Relaxed structures from a DFT study of N on O's site in Sc2O3 (Ia-3)

They can include metastable forms and reference structures, such as a clean host or a free molecule. Learned potentials proposed many of the starting structures, and made any amorphous part.

A periodic cell (NO95Sc64, charge +2, net moment 1 μB), relaxed in HSE06:
160
Lattice="9.8337 0 -9.8337 -9.8337 -9.8337 0 -9.8337 0 -9.8337" pbc="T T T"
O -1.393 -1.28 -18.745
O -3.979 -3.531 -18.376
O -6.203 -5.86 -18.273
Sc -11.941 -9.83 -17.233
Sc -2.808 -4.914 -17.222
Sc -9.848 -7.37 -16.85
Sc -4.905 -2.462 -16.844
O -8.542 -8.877 -16.157
O -6.2 -3.971 -16.124
O -0.928 -1.381 -16.054
O -3.623 -0.933 -16.147
O -5.856 -8.445 -16.045
O -3.973 -6.302 -16.043
O -11.223 -8.536 -15.702
O -8.45 -6.203 -15.684
O -3.523 -3.622 -15.694
Sc -9.84 -9.785 -14.793
Sc -7.366 -7.693 -14.789
Sc -2.459 -7.046 -14.785
Sc -4.926 -4.907 -14.765
Sc -2.49 -2.08 -14.785
Sc -9.833 -4.911 -14.729
Sc -7.373 -2.8 -14.726
O -13.361 -8.542 -13.81
O -3.528 -8.541 -13.814
O -6.294 -6.202 -13.814
O -1.422 -3.652 -13.801
O 1.435 -1.255 -13.764
O -8.871 -8.414 -13.488
O -10.778 -6.315 -13.452
O -0.951 -6.323 -13.486
O -3.969 -1.383 -13.458
O -6.185 -8.869 -13.369
O -3.63 -5.864 -13.366
O 1.296 -4.002 -13.426
O -5.837 -3.532 -13.447
O -1.294 -0.912 -13.424
O -8.534 -3.974 -13.338
Sc -0.007 -2.463 -12.94
Sc -4.908 -7.367 -12.649
Sc -7.644 -9.736 -12.39
Sc -2.166 -4.986 -12.384
Sc -12.646 -9.829 -12.297
Sc -2.818 -9.829 -12.289
Sc -11.943 -4.919 -12.288
Sc -7.013 -4.919 -12.289
Sc -9.845 -7.389 -11.946
Sc 0.012 -7.354 -11.944
Sc 4.896 -2.469 -11.939
Sc -4.893 -2.449 -11.933
O -11.125 -8.924 -11.204
O -1.3 -8.836 -11.226
O -8.532 -5.913 -11.227
O 1.288 -5.824 -11.195
O -3.472 -3.931 -11.19
O 3.468 -0.99 -11.194
O -6.2 -0.947 -11.227
O -13.808 -8.442 -11.129
O -3.991 -8.442 -11.128
O -5.842 -6.307 -11.128
O -10.776 -3.537 -11.121
O -8.89 -1.377 -11.121
O 0.452 -1.96 -10.952
N -0.457 -2.972 -10.949
O -8.461 -8.667 -10.795
O -11.22 -6.224 -10.778
O -1.379 -6.083 -10.791
O -6.251 -3.63 -10.773
O 3.529 -3.645 -10.759
O -3.525 -1.276 -10.755
O 6.251 -1.285 -10.775
Sc -14.758 -9.825 -9.833
Sc -4.93 -9.819 -9.836
Sc -12.318 -7.721 -9.84
Sc -2.461 -7.704 -9.837
Sc -7.372 -7.045 -9.838
Sc 2.48 -7.025 -9.836
Sc -14.74 -4.928 -9.836
Sc -9.837 -4.927 -9.842
Sc -4.9 -4.93 -9.834
Sc -12.3 -2.807 -9.839
Sc -7.366 -2.107 -9.839
Sc -9.907 -9.777 -9.737
Sc 0.052 -4.966 -9.722
Sc -2.524 -2.749 -9.709
Sc 2.538 -2.18 -9.717
O -6.314 -8.551 -8.891
O -16.138 -8.54 -8.895
O -13.36 -6.208 -8.896
O -3.52 -6.203 -8.886
O -8.439 -3.634 -8.912
O 1.42 -3.652 -8.818
O -1.418 -1.263 -8.819
O -0.952 -8.422 -8.551
O -8.881 -6.326 -8.554
O -3.632 -8.891 -8.471
O -10.779 -8.439 -8.535
O 0.949 -6.311 -8.525
O -6.202 -5.862 -8.47
O -11.125 -3.975 -8.457
O -3.99 -3.523 -8.523
O -5.854 -1.386 -8.539
O 3.987 -1.401 -8.531
O 1.293 -0.954 -8.49
O -8.54 -0.938 -8.457
O -13.46 -8.887 -8.439
O -1.299 -3.972 -8.435
Sc -14.749 -7.373 -7.726
Sc -4.917 -7.376 -7.728
Sc -9.832 -2.456 -7.748
Sc -0.001 -2.46 -7.691
Sc -16.857 -9.833 -7.388
Sc -7.028 -9.829 -7.36
Sc -7.723 -4.918 -7.401
Sc -11.967 -9.824 -7.329
Sc -2.813 -4.924 -7.348
Sc 2.134 -4.925 -7.33
Sc -9.818 -7.379 -7.022
Sc -4.929 -2.456 -7.008
O -8.545 -8.908 -6.306
O -11.12 -5.871 -6.328
O -1.292 -5.851 -6.295
O -6.211 -3.981 -6.309
O -3.631 -0.945 -6.292
O -5.86 -8.449 -6.215
O -3.98 -6.309 -6.207
O -8.898 -3.528 -6.221
O 0.946 -3.522 -6.178
O -0.944 -1.391 -6.18
O -11.216 -8.543 -5.855
O -8.44 -6.217 -5.876
O -6.309 -1.289 -5.855
O 3.531 -1.291 -5.857
O -3.535 -3.626 -5.847
Sc -9.82 -4.962 -4.966
Sc -4.923 -9.825 -4.914
Sc -7.37 -7.733 -4.913
Sc -2.464 -7.02 -4.909
Sc -4.914 -4.927 -4.91
Sc -7.341 -2.83 -4.944
Sc -2.459 -2.116 -4.893
Sc -4.899 -0.002 -4.934
Sc -0.001 -0.004 -4.896
O -6.311 -6.212 -3.975
O -1.386 -3.629 -3.966
O 1.387 -1.286 -3.966
O -8.889 -8.433 -3.621
O -5.864 -3.536 -3.623
O -3.995 -1.38 -3.615
O -6.207 -8.894 -3.533
O -3.628 -5.859 -3.529
O -1.299 -0.941 -3.505
Sc -4.918 -7.377 -2.815
Sc 0.001 -2.457 -2.796
Sc -7.724 -9.829 -2.454
Sc -7.027 -4.926 -2.462
O -3.632 -3.968 -1.395
O -5.862 -6.309 -1.295
O -8.447 -8.524 -0.945
Sc -9.829 -9.82 -0.008

A periodic cell (NO95Sc64, charge +1), relaxed in HSE06:
160
Lattice="9.8337 0 -9.8337 -9.8337 -9.8337 0 -9.8337 0 -9.8337" pbc="T T T"
O -1.393 -1.283 -18.748
O -3.976 -3.53 -18.379
O -6.197 -5.859 -18.273
Sc -11.94 -9.829 -17.231
Sc -2.808 -4.916 -17.221
Sc -9.84 -7.362 -16.864
Sc -4.914 -2.461 -16.854
O -8.539 -8.881 -16.157
O -3.623 -0.936 -16.15
O -6.198 -3.974 -16.122
O -0.929 -1.383 -16.062
O -5.854 -8.444 -16.045
O -3.971 -6.302 -16.043
O -11.22 -8.54 -15.704
O -8.451 -6.207 -15.678
O -3.521 -3.622 -15.697
Sc -9.838 -9.804 -14.783
Sc -7.369 -7.7 -14.785
Sc -2.453 -7.037 -14.777
Sc -4.92 -4.906 -14.763
Sc -2.476 -2.084 -14.78
Sc -9.834 -4.916 -14.732
Sc -7.372 -2.806 -14.729
O -13.363 -8.543 -13.815
O -3.527 -8.54 -13.815
O -6.291 -6.203 -13.815
O -1.414 -3.646 -13.799
O 1.426 -1.266 -13.746
O -8.874 -8.419 -13.487
O -0.944 -6.318 -13.484
O -3.972 -1.388 -13.463
O -6.189 -8.871 -13.369
O -10.778 -6.318 -13.449
O -3.62 -5.86 -13.364
O 1.303 -4.007 -13.431
O -5.839 -3.534 -13.447
O -1.298 -0.911 -13.427
O -8.534 -3.977 -13.335
Sc -0.02 -2.478 -12.825
Sc -4.905 -7.365 -12.648
Sc -7.652 -9.75 -12.384
Sc -2.15 -4.961 -12.37
Sc -2.82 -9.828 -12.288
Sc -11.942 -4.923 -12.29
Sc -7.01 -4.921 -12.287
Sc -2.81 -0.003 -12.302
Sc -9.844 -7.397 -11.943
Sc 0.013 -7.35 -11.941
Sc -4.891 -2.452 -11.932
Sc 4.892 -2.468 -11.937
O -11.13 -8.918 -11.213
O -1.3 -8.84 -11.227
O -8.532 -5.913 -11.228
O 1.304 -5.85 -11.213
O -3.506 -3.943 -11.207
O 3.488 -0.983 -11.207
O -6.203 -0.945 -11.226
O -13.807 -8.442 -11.13
O -3.991 -8.445 -11.128
O -5.843 -6.308 -11.129
O -10.775 -3.539 -11.123
O -8.893 -1.381 -11.123
N -0.539 -3.047 -10.918
O 0.491 -1.912 -10.892
O -8.46 -8.667 -10.795
O -11.218 -6.224 -10.776
O -1.379 -6.089 -10.793
O -6.26 -3.628 -10.773
O 3.523 -3.644 -10.766
O -3.531 -1.27 -10.765
O 6.256 -1.288 -10.775
Sc -14.754 -9.826 -9.835
Sc -4.937 -9.831 -9.834
Sc -12.307 -7.729 -9.837
Sc -2.458 -7.702 -9.84
Sc -7.37 -7.046 -9.84
Sc 2.467 -7.02 -9.831
Sc -14.746 -4.928 -9.838
Sc -9.834 -4.93 -9.843
Sc -4.887 -4.913 -9.83
Sc 0.054 -4.884 -9.794
Sc -12.3 -2.81 -9.841
Sc -2.44 -2.732 -9.78
Sc 2.474 -2.179 -9.76
Sc -7.366 -2.106 -9.84
Sc -0.074 -0.004 -9.775
O -6.313 -8.551 -8.894
O -16.138 -8.54 -8.894
O -13.357 -6.209 -8.897
O -3.52 -6.206 -8.891
O -8.44 -3.634 -8.915
O 1.438 -3.645 -8.795
O -1.428 -1.257 -8.794
O -0.951 -8.426 -8.554
O -8.881 -6.323 -8.556
O -3.631 -8.892 -8.47
O -10.777 -8.449 -8.542
O 0.96 -6.304 -8.531
O -6.203 -5.865 -8.468
O -11.125 -3.977 -8.459
O -3.98 -3.531 -8.53
O -5.856 -1.386 -8.542
O 3.971 -1.403 -8.541
O -8.541 -0.939 -8.458
O 1.286 -0.945 -8.466
O -13.462 -8.887 -8.439
O -1.286 -3.973 -8.41
Sc -9.831 -2.458 -7.751
Sc -14.748 -7.373 -7.729
Sc -4.915 -7.375 -7.731
Sc -0.002 -2.464 -7.686
Sc -16.855 -9.833 -7.387
Sc -7.721 -4.919 -7.399
Sc -2.807 -4.91 -7.366
Sc 2.804 -0.004 -7.37
Sc -11.962 -9.82 -7.332
Sc 2.128 -4.932 -7.339
Sc -9.82 -7.384 -7.029
Sc -4.918 -2.463 -7.022
O -8.544 -8.905 -6.301
O -11.12 -5.869 -6.328
O -1.29 -5.856 -6.292
O -6.21 -3.979 -6.31
O -3.631 -0.944 -6.29
O -5.859 -8.45 -6.217
O -3.978 -6.309 -6.211
O -8.895 -3.527 -6.228
O 0.944 -3.525 -6.169
O -0.942 -1.39 -6.169
O -8.439 -6.216 -5.878
O -6.311 -1.288 -5.856
O 3.529 -1.294 -5.858
O -11.212 -8.539 -5.85
O -3.532 -3.624 -5.847
Sc -9.817 -4.947 -4.958
Sc -4.921 -9.829 -4.919
Sc -7.371 -7.734 -4.917
Sc -2.46 -7.022 -4.917
Sc -4.913 -4.925 -4.917
Sc -7.355 -2.825 -4.935
Sc -2.46 -2.114 -4.894
Sc -4.903 -0.004 -4.934
Sc 0 -0.002 -4.896
O -6.306 -6.214 -3.981
O -1.387 -3.63 -3.965
O 1.388 -1.288 -3.966
O -8.888 -8.434 -3.619
O -5.859 -3.534 -3.626
O -3.994 -1.379 -3.614
O -6.207 -8.896 -3.534
O -3.626 -5.859 -3.532
O -1.298 -0.941 -3.502
Sc -4.916 -7.377 -2.815
Sc 0.002 -2.46 -2.799
Sc -7.725 -9.828 -2.454
Sc -7.027 -4.928 -2.468
O -3.632 -3.97 -1.396
O -5.854 -6.308 -1.296
O -8.447 -8.533 -0.941
Sc -9.831 -9.821 -0.01

A periodic cell (NO95Sc64, net moment 1 μB), relaxed in HSE06:
160
Lattice="9.8337 0 -9.8337 -9.8337 -9.8337 0 -9.8337 0 -9.8337" pbc="T T T"
O -1.387 -1.291 -18.731
O -3.975 -3.529 -18.374
O -6.207 -5.854 -18.276
Sc -2.81 -4.916 -17.21
Sc -2.105 -0.001 -17.212
Sc -4.918 -2.458 -16.856
Sc -9.835 -7.375 -16.849
O -8.538 -8.886 -16.143
O -6.206 -3.978 -16.134
O -0.939 -1.389 -16.05
O -3.626 -0.94 -16.138
O -5.855 -8.445 -16.04
O -3.975 -6.304 -16.039
O -11.224 -8.542 -15.694
O -8.445 -6.207 -15.681
O -3.527 -3.625 -15.69
Sc -9.831 -9.823 -14.762
Sc -2.455 -7.026 -14.757
Sc -4.919 -4.913 -14.754
Sc -2.462 -2.097 -14.756
Sc -7.373 -7.727 -14.749
Sc -9.834 -4.918 -14.744
Sc -7.374 -2.812 -14.744
O -13.365 -8.545 -13.806
O -3.528 -8.54 -13.809
O -6.297 -6.209 -13.809
O -1.393 -3.627 -13.799
O 1.409 -1.273 -13.831
O -8.89 -8.441 -13.459
O -10.775 -6.307 -13.453
O -0.942 -6.308 -13.463
O -5.852 -3.531 -13.454
O -3.975 -1.39 -13.455
O -6.206 -8.892 -13.359
O -3.618 -5.856 -13.358
O -8.539 -3.977 -13.355
O 1.304 -3.981 -13.39
O -1.295 -0.916 -13.395
Sc 0.008 -2.435 -12.705
Sc -4.919 -7.382 -12.643
Sc -11.938 -4.919 -12.289
Sc -7.017 -4.918 -12.288
Sc -2.126 -4.934 -12.315
Sc -2.81 -0.006 -12.289
Sc 2.107 0.001 -12.295
Sc 7.022 0 -12.289
Sc -9.834 -7.379 -11.936
Sc 0.003 -7.371 -11.937
Sc -4.913 -2.457 -11.933
Sc 4.915 -2.46 -11.937
O -11.127 -8.898 -11.22
O -1.293 -8.884 -11.22
O -8.539 -5.862 -11.22
O 1.292 -5.866 -11.211
O -3.601 -3.974 -11.213
O -6.214 -0.942 -11.221
O 3.622 -0.943 -11.22
O -13.809 -8.443 -11.124
O -3.979 -8.447 -11.124
O -5.855 -6.308 -11.125
O -10.774 -3.532 -11.124
N -0.903 -3.413 -11.079
O -8.895 -1.388 -11.123
O 0.938 -1.398 -11.133
O -8.448 -8.549 -10.773
O -11.22 -6.212 -10.771
O -1.397 -6.192 -10.781
O -6.294 -3.627 -10.772
O 3.527 -3.627 -10.772
O -3.55 -1.281 -10.764
O 6.304 -1.293 -10.772
Sc -14.756 -9.827 -9.833
Sc -12.292 -7.731 -9.831
Sc -2.462 -7.729 -9.832
Sc -7.375 -7.027 -9.833
Sc 2.459 -7.021 -9.831
Sc -9.833 -4.919 -9.834
Sc -4.912 -4.924 -9.828
Sc -0.013 -4.937 -9.802
Sc -12.292 -2.813 -9.834
Sc -2.49 -2.779 -9.783
Sc -7.373 -2.105 -9.832
Sc 2.449 -2.113 -9.836
Sc -0.006 -0.011 -9.837
Sc 4.913 -0.005 -9.832
O -16.139 -8.539 -8.888
O -6.306 -8.546 -8.891
O -13.362 -6.209 -8.891
O -3.527 -6.215 -8.887
O -8.443 -3.627 -8.897
O 1.381 -3.631 -8.883
O -1.392 -1.282 -8.87
O -10.773 -8.446 -8.541
O -0.943 -8.442 -8.542
O -8.891 -6.306 -8.542
O 0.951 -6.319 -8.525
O -4.004 -3.548 -8.521
O -5.856 -1.386 -8.54
O 3.973 -1.393 -8.541
O -13.459 -8.891 -8.441
O -3.626 -8.897 -8.447
O -6.209 -5.864 -8.446
O -11.125 -3.977 -8.447
O -1.3 -3.972 -8.395
O -8.54 -0.94 -8.446
O 1.29 -0.944 -8.449
Sc -14.75 -7.374 -7.727
Sc -4.917 -7.38 -7.726
Sc -9.833 -2.459 -7.733
Sc -0.002 -2.462 -7.715
Sc -16.853 -9.832 -7.375
Sc -11.939 -9.828 -7.366
Sc -7.728 -4.919 -7.378
Sc -2.818 -4.919 -7.359
Sc 2.107 -4.919 -7.368
Sc 2.809 -0.005 -7.376
Sc -9.831 -7.379 -7.024
Sc -4.922 -2.46 -7.013
O -8.542 -8.897 -6.303
O -11.125 -5.86 -6.308
O -1.294 -5.863 -6.293
O -6.212 -3.981 -6.301
O -3.623 -0.942 -6.301
O -5.859 -8.45 -6.207
O -3.981 -6.311 -6.201
O -8.896 -3.531 -6.215
O 0.945 -3.529 -6.199
O -0.939 -1.386 -6.197
O -11.219 -8.54 -5.854
O -8.445 -6.212 -5.859
O -6.3 -1.292 -5.859
O 3.529 -1.295 -5.856
O -3.534 -3.625 -5.844
Sc -7.374 -7.731 -4.915
Sc -2.46 -7.025 -4.911
Sc -9.827 -4.922 -4.921
Sc -4.919 -4.92 -4.908
Sc -7.369 -2.816 -4.923
Sc -2.458 -2.106 -4.911
Sc -4.915 -0.001 -4.916
Sc 0.001 -0.001 -4.911
Sc 4.915 0 -4.913
O -6.308 -6.211 -3.971
O -1.387 -3.626 -3.972
O 1.388 -1.292 -3.973
O -8.893 -8.444 -3.622
O -5.855 -3.53 -3.621
O -3.977 -1.385 -3.621
O -6.21 -8.895 -3.527
O -3.625 -5.86 -3.524
O -1.292 -0.94 -3.521
Sc -4.918 -7.376 -2.808
Sc 0.001 -2.46 -2.808
Sc -7.031 -4.917 -2.455
Sc 2.103 0 -2.455
O -3.625 -3.976 -1.386
O -5.857 -6.304 -1.289
O -8.446 -8.543 -0.938
Sc -9.833 -9.831 0.001
Sc -4.917 -4.918 0.001

A periodic cell (NO95Sc64, charge -1), relaxed in HSE06:
160
Lattice="9.8337 0 -9.8337 -9.8337 -9.8337 0 -9.8337 0 -9.8337" pbc="T T T"
Sc -4.911 -4.911 -19.66
O -1.392 -1.279 -18.732
O -3.99 -3.508 -18.394
O -6.216 -5.855 -18.284
Sc -2.781 -4.945 -17.184
Sc -2.105 -0.001 -17.21
Sc -9.833 -7.376 -16.855
Sc -4.912 -2.464 -16.862
O -8.544 -8.894 -16.141
O -6.216 -3.972 -16.142
O -3.624 -0.934 -16.14
O -5.865 -8.455 -16.046
O -4.032 -6.3 -16.046
O -0.943 -1.388 -16.045
O -11.222 -8.54 -15.692
O -8.446 -6.211 -15.692
O -3.546 -3.609 -15.684
Sc -7.373 -7.731 -14.751
Sc -2.423 -6.998 -14.795
Sc -4.911 -4.917 -14.757
Sc -7.372 -2.812 -14.752
Sc -4.915 -0.002 -14.752
Sc -0.003 -0.003 -14.751
Sc -2.458 -2.111 -14.75
O -3.542 -8.553 -13.806
O -13.36 -8.541 -13.81
O -6.309 -6.21 -13.81
O -1.393 -3.613 -13.793
O 1.388 -1.286 -13.816
O -8.896 -8.444 -13.461
O -10.772 -6.306 -13.461
O -5.863 -3.524 -13.456
O -3.976 -1.387 -13.456
O -6.214 -8.893 -13.366
O -0.936 -6.303 -13.426
O -3.626 -5.849 -13.365
O -8.542 -3.98 -13.368
O -1.292 -0.934 -13.366
O 1.308 -3.956 -13.347
Sc -4.904 -7.372 -12.66
Sc 0.006 -2.471 -12.651
Sc -2.815 -9.828 -12.303
Sc -11.935 -4.916 -12.292
Sc -7.019 -4.919 -12.295
Sc -2.1 -4.92 -12.302
Sc -2.81 0 -12.292
Sc 2.101 0 -12.296
Sc -9.834 -7.374 -11.938
Sc -0.002 -7.372 -11.937
Sc -4.917 -2.46 -11.938
Sc 4.918 -2.459 -11.94
O -11.126 -8.893 -11.225
O -1.293 -8.894 -11.221
O -8.541 -5.857 -11.232
O 1.294 -5.858 -11.217
O -3.624 -3.974 -11.22
O -6.208 -0.941 -11.22
O 3.623 -0.937 -11.225
O -13.81 -8.45 -11.124
O -3.977 -8.439 -11.126
O -5.853 -6.301 -11.131
O -10.773 -3.531 -11.141
O -0.937 -3.531 -11.12
O -8.895 -1.388 -11.126
O 0.942 -1.387 -11.128
O -8.446 -8.541 -10.777
O -11.221 -6.21 -10.776
O -1.387 -6.209 -10.759
O -6.303 -3.624 -10.773
O 3.528 -3.62 -10.777
O -3.528 -1.293 -10.773
O 6.3 -1.285 -10.781
Sc -9.836 -9.832 -9.833
Sc -4.918 -9.832 -9.837
Sc -12.291 -7.728 -9.822
Sc -2.458 -7.73 -9.836
Sc -7.375 -7.018 -9.838
Sc 2.461 -7.02 -9.836
Sc -9.838 -4.916 -9.827
Sc -4.915 -4.918 -9.837
Sc 0 -4.919 -9.835
Sc -12.296 -2.809 -9.835
Sc -2.456 -2.816 -9.836
Sc -7.377 -2.104 -9.834
Sc 2.459 -2.102 -9.837
Sc -4.915 0.001 -9.831
O -16.141 -8.545 -8.895
O -6.305 -8.538 -8.894
O -13.377 -6.217 -8.909
O -3.528 -6.21 -8.893
O -8.446 -3.622 -8.902
O 1.39 -3.625 -8.894
O -1.384 -1.3 -8.897
O -10.779 -8.46 -8.552
O -8.875 -6.302 -8.562
O -0.939 -8.443 -8.541
O 0.94 -6.306 -8.54
O -11.129 -3.942 -8.485
O -3.974 -3.53 -8.541
O -5.857 -1.391 -8.541
O 3.972 -1.38 -8.545
O -13.461 -8.899 -8.442
O -3.625 -8.893 -8.448
O -6.201 -5.854 -8.45
O -1.292 -3.981 -8.444
O -8.542 -0.94 -8.449
O 1.291 -0.941 -8.447
Sc -14.753 -7.369 -7.731
Sc -4.918 -7.375 -7.732
Sc -9.837 -2.467 -7.732
Sc 0.001 -2.46 -7.732
Sc -7.024 -9.831 -7.371
Sc -7.729 -4.92 -7.374
Sc -2.813 -4.917 -7.375
Sc 2.105 -4.916 -7.376
Sc -7.021 -0.004 -7.373
Sc -2.1 -0.002 -7.372
Sc -9.86 -7.339 -7.023
Sc -4.918 -2.461 -7.018
O -8.526 -8.915 -6.283
N -11.121 -5.865 -6.319
O -1.292 -5.858 -6.305
O -6.2 -3.981 -6.305
O -3.625 -0.947 -6.306
O -5.847 -8.448 -6.211
O -3.974 -6.307 -6.21
O -8.873 -3.513 -6.218
O 0.939 -3.532 -6.211
O -0.938 -1.405 -6.211
O -8.396 -6.21 -5.864
O -3.526 -3.629 -5.857
O -6.304 -1.297 -5.858
O 3.532 -1.292 -5.857
O -11.226 -8.588 -5.848
Sc -9.871 -4.949 -4.966
Sc -14.746 -9.831 -4.917
Sc -9.83 -9.832 -4.925
Sc -7.378 -7.733 -4.923
Sc -2.458 -7.022 -4.916
Sc -4.919 -4.92 -4.915
Sc 0.002 -4.917 -4.918
Sc -7.382 -2.82 -4.915
Sc -2.457 -2.106 -4.918
O -6.296 -6.212 -3.97
O -1.387 -3.629 -3.984
O 1.393 -1.298 -3.971
O -8.892 -8.449 -3.619
O -5.845 -3.533 -3.626
O -3.976 -1.393 -3.628
O -6.205 -8.897 -3.526
O -3.62 -5.86 -3.53
O -1.292 -0.948 -3.527
Sc -4.918 -7.375 -2.809
Sc 0 -2.459 -2.816
Sc -7.024 -4.912 -2.463
Sc 2.104 0.001 -2.46
O -3.623 -3.976 -1.395
O -5.857 -6.306 -1.29
O -8.443 -8.544 -0.938
Sc -0.001 0 0
